DFT results

formula  symmetry  case  functional  cleaving energy [J/m²]
VCl3  R-3  isolated sheet, 2 ML  PBE+D3(BJ)  0.2